Calculated properties

crystal  system  method  remark  result
amorphous In-Zn oxide (In:Zn = 1:5)  metal atom (of those within 4 Å) whose 1s level changes most at interstitial H (charge +1)  r2SCAN meta-GGA  such values missed their lab check; a learned potential made the glass; most sites include a lasting rearrangement of the glass  magnitude of the ⁶⁷Zn quadrupole coupling constant C_Q, averaged over 7 sites where the metal is Zn 20.7 MHz; ⁶⁷Zn C_Q magnitude (min of 7 Zn sites) 11.3 MHz; max abs(C_Q) of ⁶⁷Zn over 7 sites where the atom is Zn 50.1 MHz; 1σ spread in the magnitude of C_Q(⁶⁷Zn) across 7 Zn sites 13.2 MHz
a-GaZnO (Ga:Zn = 1:5)  nearest metal to an H on metal at an O vacancy holding one H (charge +1)  r2SCAN meta-GGA  such values missed their lab check; a learned potential made the glass; some sites include a lasting rearrangement of the glass  magnitude of the ⁶⁷Zn quadrupole coupling constant C_Q, averaged over 4 sites where the metal is Zn 14.8 MHz; ⁶⁷Zn C_Q magnitude (min of 4 Zn sites) 11.0 MHz; max abs(C_Q) of ⁶⁷Zn over 4 sites where the atom is Zn 17.1 MHz; 1σ spread in the magnitude of C_Q(⁶⁷Zn) across 4 Zn sites 2.6 MHz
amorphous phase of In-Ga-Zn-O with 1:1:2 cation stoichiometry  nearest metal to an H on metal at an O vacancy holding two H (charge +2)  HSE06 on r2SCAN geometries  such values missed their lab check; a learned potential made the glass; some sites include a lasting rearrangement of the glass  magnitude of the ⁶⁷Zn quadrupole coupling constant C_Q, averaged over 4 sites where the metal is Zn 28.7 MHz; ⁶⁷Zn C_Q magnitude (min of 4 Zn sites) 19.8 MHz; max abs(C_Q) of ⁶⁷Zn over 4 sites where the atom is Zn 40.2 MHz; 1σ spread in the magnitude of C_Q(⁶⁷Zn) across 4 Zn sites 8.6 MHz
amorphous phase of In-Ga-Zn-O with 4:2:3 cation stoichiometry  nearest metal to an H on metal at interstitial H (charge -1)  r2SCAN meta-GGA  such values missed their lab check; a learned potential made the glass; some sites include a lasting rearrangement of the glass; most sites probably have a lower form  magnitude of the ⁶⁷Zn quadrupole coupling constant C_Q, averaged over 7 sites where the metal is Zn 21.1 MHz; ⁶⁷Zn C_Q magnitude (min of 7 Zn sites) 9.2 MHz; max abs(C_Q) of ⁶⁷Zn over 7 sites where the atom is Zn 33.2 MHz; 1σ spread in the magnitude of C_Q(⁶⁷Zn) across 7 Zn sites 7.3 MHz; size of the quadrupole coupling C_Q of ⁶⁷Zn (mean over the 4 sites where it's bonded to 3 O and 1 H) 24.6 MHz; size of the quadrupole coupling C_Q of ⁶⁷Zn (mean over the 3 sites where it's bonded to 4 O and 1 H) 16.5 MHz
low-density amorphous InGaZnO₄ (4.75 g/cm³)  nearest metal to an H on metal at an O vacancy holding two H (charge 0)  LAK on r2SCAN geometries  such values missed their lab check; a learned potential made the glass  magnitude of the ⁶⁷Zn quadrupole coupling constant C_Q, averaged over 5 sites where the metal is Zn 19.7 MHz; ⁶⁷Zn C_Q magnitude (min of 5 Zn sites) 8.8 MHz; max abs(C_Q) of ⁶⁷Zn over 5 sites where the atom is Zn 29.8 MHz; 1σ spread in the magnitude of C_Q(⁶⁷Zn) across 5 Zn sites 8.4 MHz; site-averaged magnitude of the ⁷¹Ga NMR quadrupolar coupling C_Q (6 such Ga sites) 23.2 MHz; smallest magnitude of the ⁷¹Ga quadrupole coupling constant C_Q over 6 sites where the metal is Ga 10.4 MHz
amorphous phase of In-Ga-Zn-O with 2:1:3 cation stoichiometry  nearest metal to an H on metal at interstitial H (charge -1)  HSE06 on r2SCAN geometries  such values missed their lab check; a learned potential made the glass; some sites aren't minima in HSE06; most sites probably have a lower form  magnitude of the ⁶⁷Zn quadrupole coupling constant C_Q, averaged over 4 sites where the metal is Zn 25.6 MHz; ⁶⁷Zn C_Q magnitude (min of 4 Zn sites) 16.8 MHz; max abs(C_Q) of ⁶⁷Zn over 4 sites where the atom is Zn 39.2 MHz; 1σ spread in the magnitude of C_Q(⁶⁷Zn) across 4 Zn sites 9.8 MHz
amorphous phase of In-Ga-Zn-O with 3:1:2 cation stoichiometry  nearest metal to an H on metal at an O vacancy holding one H (charge +1)  r2SCAN meta-GGA  such values missed their lab check; a learned potential made the glass; some sites include a lasting rearrangement of the glass  magnitude of the ⁶⁷Zn quadrupole coupling constant C_Q, averaged over 8 sites where the metal is Zn 17.8 MHz; ⁶⁷Zn C_Q magnitude (min of 8 Zn sites) 7.1 MHz; max abs(C_Q) of ⁶⁷Zn over 8 sites where the atom is Zn 34.3 MHz; 1σ spread in the magnitude of C_Q(⁶⁷Zn) across 8 Zn sites 8.1 MHz
a-InZnO (In:Zn = 1:1)  nearest metal to an H on metal at interstitial H (charge -1)  HSE06 on r2SCAN geometries  such values missed their lab check; a learned potential made the glass; some sites may ionize in a larger cell; some sites include a lasting rearrangement of the glass; most sites probably have a lower form  magnitude of the ⁶⁷Zn quadrupole coupling constant C_Q, averaged over 10 sites where the metal is Zn 19.3 MHz; ⁶⁷Zn C_Q magnitude (min of 10 Zn sites) 8.8 MHz; max abs(C_Q) of ⁶⁷Zn over 10 sites where the atom is Zn 35.3 MHz; 1σ spread in the magnitude of C_Q(⁶⁷Zn) across 10 Zn sites 7.0 MHz; size of the quadrupole coupling C_Q of ⁶⁷Zn (mean over the 7 sites where it's bonded to 3 O and 1 H) 19.9 MHz; size of the quadrupole coupling C_Q of ⁶⁷Zn (mean over the 3 sites where it's bonded to 4 O and 1 H) 17.7 MHz
a-GaZnO (Ga:Zn = 1:2)  metal with a share of the trapped electrons at an O vacancy (charge 0)  LAK on r2SCAN geometries  such values missed their lab check; a learned potential made the glass  magnitude of the ⁶⁷Zn quadrupole coupling constant C_Q, averaged over 4 sites where the metal is Zn 19.9 MHz; ⁶⁷Zn C_Q magnitude (min of 4 Zn sites) 9.0 MHz; max abs(C_Q) of ⁶⁷Zn over 4 sites where the atom is Zn 38.6 MHz; 1σ spread in the magnitude of C_Q(⁶⁷Zn) across 4 Zn sites 13.9 MHz
amorphous In-Ga-Zn oxide (In:Ga:Zn = 1:2:1)  metal atom (of those within 4 Å) whose 1s level changes most at an O vacancy (charge +2)  r2SCAN meta-GGA  such values missed their lab check; a learned potential made the glass; some sites include a lasting rearrangement of the glass  magnitude of the ⁶⁷Zn quadrupole coupling constant C_Q, averaged over 5 sites where the metal is Zn 39.7 MHz; ⁶⁷Zn C_Q magnitude (min of 5 Zn sites) 27.5 MHz; max abs(C_Q) of ⁶⁷Zn over 5 sites where the atom is Zn 56.0 MHz; 1σ spread in the magnitude of C_Q(⁶⁷Zn) across 5 Zn sites 11.4 MHz; site-averaged magnitude of the ⁷¹Ga NMR quadrupolar coupling C_Q (7 such Ga sites) 28.7 MHz; smallest magnitude of the ⁷¹Ga quadrupole coupling constant C_Q over 7 sites where the metal is Ga 9.5 MHz
amorphous In-Ga-Zn oxide (In:Ga:Zn = 1:1:4)  nearest metal to an H on metal at an O vacancy holding two H (charge 0)  HSE06 on r2SCAN geometries  such values missed their lab check; a learned potential made the glass; some sites include a lasting rearrangement of the glass  magnitude of the ⁶⁷Zn quadrupole coupling constant C_Q, averaged over 5 sites where the metal is Zn 14.5 MHz; ⁶⁷Zn C_Q magnitude (min of 5 Zn sites) 9.9 MHz; max abs(C_Q) of ⁶⁷Zn over 5 sites where the atom is Zn 20.4 MHz; 1σ spread in the magnitude of C_Q(⁶⁷Zn) across 5 Zn sites 4.5 MHz
amorphous phase of In-Ga-Zn-O with 1:3:6 cation stoichiometry  metal atom (of those within 4 Å) whose 1s level changes most at interstitial H (charge +1)  HSE06 on r2SCAN geometries  such values missed their lab check; a learned potential made the glass; some sites aren't minima in HSE06; some sites include a lasting rearrangement of the glass  magnitude of the ⁶⁷Zn quadrupole coupling constant C_Q, averaged over 10 sites where the metal is Zn 32.0 MHz; ⁶⁷Zn C_Q magnitude (min of 10 Zn sites) 2.8 MHz; max abs(C_Q) of ⁶⁷Zn over 10 sites where the atom is Zn 55.6 MHz; 1σ spread in the magnitude of C_Q(⁶⁷Zn) across 10 Zn sites 18.4 MHz; size of the quadrupole coupling C_Q of ⁶⁷Zn (mean over the 3 sites where it's bonded to 3 O) 55.0 MHz; size of the quadrupole coupling C_Q of ⁶⁷Zn (mean over the 5 sites where it's bonded to 4 O) 26.8 MHz
amorphous In-Zn oxide (In:Zn = 1:2)  nearest metal to an H on metal at interstitial H (charge -1)  HSE06 on r2SCAN geometries  such values missed their lab check; a learned potential made the glass; some sites may ionize in a larger cell; some sites aren't minima in HSE06; some sites include a lasting rearrangement of the glass; most sites probably have a lower form  magnitude of the ⁶⁷Zn quadrupole coupling constant C_Q, averaged over 7 sites where the metal is Zn 21.2 MHz; ⁶⁷Zn C_Q magnitude (min of 7 Zn sites) 16.5 MHz; max abs(C_Q) of ⁶⁷Zn over 7 sites where the atom is Zn 29.1 MHz; 1σ spread in the magnitude of C_Q(⁶⁷Zn) across 7 Zn sites 4.3 MHz
amorphous phase of In-Ga-Zn-O with 1:3:2 cation stoichiometry  metal with a share of the trapped electrons at interstitial H (charge -1; with two electrons trapped on metals)  r2SCAN meta-GGA  such values missed their lab check; a learned potential made the glass; some sites include a lasting rearrangement of the glass; most sites are probably less stable than at charge +1  magnitude of the ⁶⁷Zn quadrupole coupling constant C_Q, averaged over 4 sites where the metal is Zn 23.2 MHz; ⁶⁷Zn C_Q magnitude (min of 4 Zn sites) 17.2 MHz; max abs(C_Q) of ⁶⁷Zn over 4 sites where the atom is Zn 35.1 MHz; 1σ spread in the magnitude of C_Q(⁶⁷Zn) across 4 Zn sites 8.3 MHz; site-averaged magnitude of the ⁷¹Ga NMR quadrupolar coupling C_Q (15 such Ga sites) 21.1 MHz; smallest magnitude of the ⁷¹Ga quadrupole coupling constant C_Q over 15 sites where the metal is Ga 12.1 MHz
a-GaZnO (Ga:Zn = 5:1)  metal atom (of those within 4 Å) whose 1s level changes most at interstitial H (charge +1)  HSE06 on r2SCAN geometries  such values missed their lab check; a learned potential made the glass; some sites include a lasting rearrangement of the glass  magnitude of the ⁶⁷Zn quadrupole coupling constant C_Q, averaged over 4 sites where the metal is Zn 30.8 MHz; ⁶⁷Zn C_Q magnitude (min of 4 Zn sites) 13.8 MHz; max abs(C_Q) of ⁶⁷Zn over 4 sites where the atom is Zn 46.2 MHz; 1σ spread in the magnitude of C_Q(⁶⁷Zn) across 4 Zn sites 16.8 MHz; site-averaged magnitude of the ⁷¹Ga NMR quadrupolar coupling C_Q (4 such Ga sites) 16.5 MHz; smallest magnitude of the ⁷¹Ga quadrupole coupling constant C_Q over 4 sites where the metal is Ga 10.3 MHz